{"formula": "PdSc2Si2", "sg": "P4/mbm, no. 127", "case": "(100) surface, 12.6 Å slab", "xc": "r²SCAN+D3(BJ)", "E_vac − EF [eV]": 3.63}
{"formula": "Y4ScSb5", "sg": "I4/m", "case": "(100) surface, 19.1 Å film", "xc": "BEEF-vdW", "E_vac − EF [eV]": 4.35}
{"formula": "Al5Ni2Ti", "sg": "I4/mmm, no. 139", "case": "(100) surface, 5.9 Å slab", "xc": "HSE", "E_vac − EF [eV]": 4.58}
{"formula": "Co3Si", "case": "(100) surface slab, roughly 8 Å in thickness, outermost Co sites occupied by Ni", "xc": "HSE12s", "remark": "doubtful", "E_vac − EF [eV]": 4.34}